Computed values

* substitutional nitrogen impurity (N_O) in an amorphous oxide of In and Zn in the atomic ratio 1:2, n-type limit (E<sub>F</sub> at the CBM), ½N<sub>2</sub> and ½O<sub>2</sub> reservoirs, O site with pre-defect bonds to In of 2.11, 2.13, 2.26 and 2.32 Å: HSE06 (remark: a learned potential made the glass; not checked against measurements, and a related check on crystals missed; one site in one model; includes a lasting rearrangement of the glass) E<sub>form</sub>, charge state +1 4.97 eV